Calculated properties

[HSE06 on r2SCAN geometries] InGaZnO₄ (amorphous), O atom (bonded to 1 In, 1 Ga and 1 Zn; to 1 In, 1 Ga and 2 Zn without the defect; 2.31 Å from the defect) at an O vacancy (charge +2; the missing O was bonded to 1 In and 3 Zn; nearest metals Zn at 2.2 Å, In at 2.2 Å, Zn at 2.4 Å, Zn at 2.5 Å and Zn at 3.3 Å) (remark: such values missed their lab check; a learned potential made the glass): electric quadrupole coupling constant C_Q of the O-17 nucleus = 5.00 MHz